Calculated properties

orthorhombic TlRbP$_2$Se$_6$ (space group No. 44) | r²SCAN+rVV10 | volume: 28.6 Å³ per atom